gaseous TiCl2(NH3) (name: amminedichlorotitanium) was studied in ωB97X-D3(BJ), where its max. Hirshfeld spin on any one Cl atom equals 0.03 and its NH3 Hirshfeld spin population equals 0.06.
An ordered monolayer of the phosphonic acid C11H25O3P (R-PO(OH)2 → RPO3H* + ½ H2, R = undecyl) on pristine Ru(0001) (areal density 3.17 nm⁻², 1-molecule supercell) was studied in r2SCAN+rVV10 on rev-vdW-DF2 geometries (remark: not checked against measurements), where its average reaction energy per adsorbate (uncoated surface and gas as reference, negative = favourable) equals -3.10 eV and its Φ$_{bare}$ equals 5.17 eV.
an isolated pair of neutral Ne and Tc atoms (lowest electronic state found, classical scattering by the repulsive part of the potential, by centre-of-mass energy) was studied in scalar-relativistic LDA (remark: not checked against measurements), where its σ$_{MT}$(E = 100 eV) equals 3.06 Å², its σ$_{MT}$(E = 300 eV) equals 1.76 Å², its σ$_{MT}$(E = 1000 eV) equals 0.904 Å² and its σ$_{MT}$(E = 3000 eV) equals 0.422 Å².
Within HSE06 on r2SCAN geometries, slip by 1/2[1-10] on (111) in Si (space group Fd-3m) (in the shuffle set, with 10×10²⁰ free holes per cm³) (remark: not checked against measurements; the cell has little or no gap) is found to have an unstable stacking-fault energy, also relaxed sideways of 1743 mJ/m².
substitutional Pb on the W site in freestanding 2H-WS$_2$ monolayer was studied in r2SCAN+rVV10 (remark: the same atoms are lower as another defect; not checked against measurements), where its neutral formation energy relative to fcc Pb and bcc W equals 6.85 eV.
Within HISS + transition-state theory with a kT/h prefactor, the oxygen vacancy near the interface between a HfO$_2$/SiO$_2$ stack and Si$_{0.75}$Ge$_{0.25}$(001) strained to the silicon lattice (1.2 Å into the amorphous SiO2 from interface 1, the upper (001) face of Si0.75Ge0.25 against SiO2, total charge 0, reaction: Si-Si + H2 → Si-H + H-Si) (remark: one path at one site in one model; not checked against measurements) is found to have a log10 k$_f$ (k$_f$ in s⁻¹, ZPE-corrected) at 125 °C of -13.4, a log10 k$_f$ (k$_f$ in s⁻¹, ZPE-corrected) at 400 °C of -2.4, a log10(k$_{rev}$/s⁻¹) with zero-point energy correction at 125 °C of -32.8 and a log10(k$_{rev}$/s⁻¹) with zero-point energy correction at 400 °C of -13.9.
the Na + Ti system (two neutral atoms in free space) (lowest-energy electronic solution found) was studied in scalar-relativistic r2SCAN, where its energy difference ΔE between the second-lowest and lowest electronic configurations found at a separation of 0.5 Å equals 0.98 eV, its energy difference ΔE between the second-lowest and lowest electronic configurations found at a separation of 0.6 Å equals 0.10 eV, its energy difference ΔE between the second-lowest and lowest electronic configurations found at a separation of 0.7 Å equals 0.42 eV, its energy difference ΔE between the second-lowest and lowest electronic configurations found at a separation of 0.8 Å equals 0.60 eV, its energy difference ΔE between the second-lowest and lowest electronic configurations found at a separation of 0.9 Å equals 0.38 eV and its energy difference ΔE between the second-lowest and lowest electronic configurations found at a separation of 1 Å equals 0.35 eV.
Within r2SCAN+rVV10, the reaction Si-O + HF → Si-F + H-O of one molecule with one Si-O bond in amorphous SiO2 with one OH group to six Si (modelled as Si36O75H6) (at one 1.62 Å bond picked as typical, with the attacked Si bonded to 4 O, and the leaving O to 2 Si at an angle of 131° to the bond, before the molecule comes) (remark: the glass is a bond-switching model) is found to have a Bader atomic charge Q of the attacked silicon centre of 3.27 e and a QTAIM charge of the leaving O atom of -1.63 e.
Within r²SCAN, GeOsSc (space group P-62m, no. 189) (after r2SCAN structural relaxation) is found to have a Sharvin conductance per unit area through the (0001) plane of 0.440 ×10¹⁵ S/m², a Sharvin conductance per unit area through the (10-10) plane of 0.0661 ×10¹⁵ S/m², a Sharvin conductance per unit area through the (11-20) plane of 0.0667 ×10¹⁵ S/m² and a Sharvin conductance per unit area through the (10-11) plane of 0.382 ×10¹⁵ S/m².
Within ωB97X-D3(BJ), the gas-phase reaction SiCl3(CH2CH2CH3) + B(OH)(OSiH3)2 → SiCl2(CH2CH2CH3)(OB(OSiH3)2) + HCl (second reactant: a molecular model of boron's hydroxyl; surface modeled: silica) is found to have an entropy of reaction at 298 K and 1 bar of -38.4 J/(mol K) and a ΔZPE of reaction of -10.6 kJ/mol.
Within r²SCAN, P interstitial in a-TaN (seeded in the largest open-volume sites and relaxed, site-averaged) (remark: a learned potential made the glass) is found to have a Bader effective charge of P at the easiest hop's saddle, positive for electron loss of -0.75 e, a Bader volume of P at the transition state of the easiest hop of 17.8 Å³, an atomic magnetic moment of P at the saddle of the minimum-barrier hop of 0.0 Bohr magnetons and a minimum P–neighbour separation at the saddle point of the most facile hop of 2.04 Å.
Within HSE06 (partly with r2SCAN force constants) + T-matrix and Boltzmann transport, the point defect Cr$_{\mathrm{Zn}}$ in indium gallium zinc oxide (space group R3m, no. 160) (ordered structure, charge state +2, 2 unpaired electrons, phonon-carrier scattering neglected, defect concentration 1×10²⁰ cm⁻³, directionally averaged) (remark: the same calculation in r2SCAN missed its lab check on dopants that give free carriers; the defect's scattering is probably a little low; leaves out scattering by the defect's spin or reorientation; the real, disordered material conducts heat much less well) is found to have a κ$_{ph}$ at room temperature for a 20 nm phonon-boundary scattering length of 5.08 W/(m·K), a κ$_{ph}$ at room temperature for a 100 nm phonon-boundary scattering length of 8.70 W/(m·K) and a κ$_{ph}$ at room temperature for a 1000 nm phonon-boundary scattering length of 14.6 W/(m·K).
Within GGA-PBEsol, polar o-Hf$_{0.5}$Zr$_{0.5}$O$_2$ with 6.25% of the cations replaced by Ho and 1.56% of the O sites left vacant as compensation (no applied stress, one SQS realization with cell contents Hf$_{15}$Zr$_{15}$Ho$_2$O$_{63}$) (remark: not checked against measurements) is found to have an average high-frequency dielectric constant ε$_∞$ of 5.25.
Within ωB97M-V//PBE0-D3(BJ), gaseous VBr3 (remark: the program warned about an electronic state) is found to have a triplet → BS singlet spin-state energy ΔE of 39.7 kJ/mol.
An O atom (in C6H5CoO; bonded to C, and to Rh of the surface) of the adsorbed product of the step CoCp(CO)2 → Co(C5H5)(CO)* + CO* on pristine Rh(111) (1.01 nm⁻² coverage) was studied in PBEsol ΔSCF on r2SCAN+rVV10 geometries (remark: not checked against measurements; the product may have lower forms), where its core-level O 1s binding-energy shift (relative to O bonded to C in gaseous CoCp(CO)2, after adding the adsorbate-free surface's work function) equals -2.94 eV.
Within CCSD(T)//ωB97X-D3(BJ), the gas-phase dissociation CoF(NH2) → CoF + NH2 (remark: not checked against measurements; a ground state's spin is unsure) is found to have a bond dissociation energy at 0 K of 3.71 eV.
An O atom (neighbours Zn at 1.85 Å (which has 3 O), Zn at 1.99 Å (4 O), In at 2.25 Å (6 O); 3.67 Å from the defect) at interstitial H (charge -1; as H on metal; nearest metals In at 1.8 Å, In at 2.5 Å, In at 2.9 Å, In at 3.2 Å and Zn at 3.3 Å) in amorphous In-Ga-Zn oxide (In:Ga:Zn = 2:1:3) was studied in HSE06 on r2SCAN geometries (remark: such values missed their lab check; a learned potential made the glass; usually not the lowest form at this charge), where its ¹⁷O quadrupolar coupling constant C_Q equals 5.44 MHz and its electric-field-gradient (EFG) asymmetry η equals 0.24.
an unsupported 8-cation-layer HfO$_2$ (-101) slab cleaved from the monoclinic P21/c phase (adsorbate density 1 H$_2$O/35 Å² on each face) was studied in r2SCAN+rVV10 (remark: not checked against measurements), where its mean bond length of surface oxygen with 3 cation neighbours equals 2.09 Å, its mean QTAIM charge of surface O with 3 nearest-neighbour cations equals -1.31 e, its average bond length of surface OH bonded to 1 metal atom equals 1.97 Å, its average net charge from Bader analysis of surface OH coordinated to 1 metal center equals -0.65 e, its average bond length d$_{avg}$ between surface OH and its 2 coordinating cations equals 2.18 Å and its mean Bader charge of surface μ_2-OH equals -0.67 e.
Within RPBE + defect scattering theory, rhodium silicide (space group P2$_1$3, no. 198) (remark: not checked against measurements; only the initial slope, as a whole at.% may add far less; may not be converged with the cell's size) is found to have a dilute-limit residual resistivity increase per at.% of excess Rh, off-stoichiometry accommodated by vacancies on the Si sublattice of 1020 μΩ-cm.
gaseous Zr(OMe)4(OH2)⁻ (doublet, in loosely held pieces, anion of: aquatetramethoxozirconium) was studied in ωB97X-D3(BJ) (remark: the ion is at best metastable), where its zero-point energy equals 5.134 eV.
Within r²SCAN, an extra Al atom in amorphous Sc2O3 (mean over cells' lowest sites) (remark: not checked against measurements; a learned potential made the glass; charge or spin leaves the guest in some cells; a charge between them is left out, as it didn't stay on the guest) is found to have a (+/3+) level relative to the valence band maximum of 3.69 eV.
the reaction Mo((CH3)3CN)2(N(CH3)2)2* → Mo(CH3C(CH2)(CH3)N)((CH3)3CN)(N(CH3)2)2* + H* on Si-terminated hexagonal MoSi2(10-11) was studied in rev-vdW-DF2 (remark: this method puts whole depositions too far uphill), where its reaction energy at infinite separation of the adsorbed species equals -0.61 eV.
Within B2GP-PLYP-D3(BJ)//ωB97X-D3(BJ), dissociative electron attachment to gas-phase NiI producing Ni⁻ and I (remark: not checked against measurements; includes a large, rough spin-orbit shift) is found to have a thermochemical reaction threshold ΔE(0 K) of 1.92 eV.
the aqueous cleavage of the Si-O bond of Si(CH3)3-OSiH3 (a cluster model of a low-k organosilicate) by two HF (3 further explicit waters, etchant at 1 mol/L, its parts already together, direct path with no adduct) was studied in ωB97M-V/SMD//B3LYP-D4 (remark: this method missed its lab check), where its activation free energy at 25 °C (largest rise from the reactants or any earlier minimum) equals 88.3 kJ/mol and its log10 of the per-bond transition state theory rate in s⁻¹ at 25 °C with 1 M preformed etchant complex equals -2.7.
Within LAK on r2SCAN geometries, an O atom (bonded to 1 In and 3 Zn; 2.49 Å from the defect) at interstitial H (charge -1; as H on metal; nearest metals Zn at 1.6 Å, Zn at 1.8 Å, In at 2.2 Å, Zn at 2.6 Å and Zn at 3.4 Å) in amorphous indium zinc oxide with an atomic In:Zn ratio of 1:3 (remark: such values missed their lab check; a learned potential made the glass; usually not the lowest form at this charge; includes a lasting rearrangement of the glass) is found to have a ¹⁷O quadrupolar coupling constant C_Q of 2.57 MHz.
Within harmonic transition-state theory on rev-vdW-DF2, the reaction Ni(tmeda)* → Ni* + tmeda* on Si-terminated NiSi2(111) (tmeda: tetramethylethylenediamine) (remark: this method missed its lab check on barriers) is found to have a log10(k$_1$/s⁻¹), forward step, T = 200 °C of 7.9, a log10(k$_1$/s⁻¹), forward step, T = 300 °C of 8.7, a log10(k$_1$/s⁻¹), forward step, T = 400 °C of 9.4 and a lg(k$_{rev}$/s⁻¹) at 300 °C, site-normalised, unit coverages of 9.9.
Within HSE, a Ga dangling bond (backed by three N) near the interface of Si3N4 on the polar faces of Al0.25Ga0.75N (0.6 Å into the Al0.25Ga0.75N from interface 1, the metal face, (0001), of Al0.25Ga0.75N against Si3N4, total charge 0, reaction: among the atoms of Ga• + HF, a step that breaks Al-H and N-H and forms H-H) (remark: one path at one site in one model; a carrier stays in the bands, so the reacting atoms have another charge; not checked against measurements) is found to have a reaction energy from isolated reactants to isolated products of -0.19 eV.
Within B2GP-PLYP-D3(BJ)//ωB97X-D3(BJ), gaseous NbO2Br (name: bromodioxoniobium) (remark: not checked against measurements; spin-contaminated) is found to have a vertical IE of 11.39 eV.
Within optB88-vdW//rev-vdW-DF2, the reaction SiHOCH(CH2N(CH3)2)(CH3)* → dmap* + SiH* on Ni-terminated δ-Ni2Si(100) (axes b < a < c) (dmap: 1-dimethylamino-2-propoxide) (remark: not checked against measurements) is found to have a reaction energy at infinite separation of the adsorbed species of 0.27 eV.
A vacancy of Ga next to a vacancy of N in wurtzite GaN (space group P63mc) (in its lowest form at each charge) was studied in HSE (remark: not checked against measurements), where its lowest eigenvalue of the elastic dipole tensor in charge state 0 (positive for lattice expansion) equals 8.0 eV, its middle principal value of the elastic dipole tensor P$_{ij}$ at q = 0 (positive = expands the crystal) equals 10.9 eV and its maximum eigenvalue of the elastic dipole tensor P$_{ij}$ for q = 0 (positive = expansive) equals 12.0 eV.
Within GGA-PBEsol, the (-401) twin boundary in β-Ga2O3 (remark: from thin grains and few k-points, so it can be tenths of an eV off; the two grains' band edges are offset, which narrows the gap) is found to have a theoretical E$_g$ of 1.73 eV.
the Sb + Re system (two neutral atoms in free space) (lowest electronic state found, head-on collision, vs. center-of-mass energy) was studied in scalar-relativistic r2SCAN (remark: not checked against measurements; lacks spin-orbit coupling, which matters here), where its minimum interatomic separation R$_{min}$ in a collision at 1 eV equals 1.998 Å, its minimum interatomic separation R$_{min}$ in a collision at 3 eV equals 1.914 Å, its minimum interatomic separation R$_{min}$ in a collision at 10 eV equals 1.752 Å, its minimum interatomic separation R$_{min}$ in a collision at 30 eV equals 1.540 Å and its minimum interatomic separation R$_{min}$ in a collision at 100 eV equals 1.254 Å.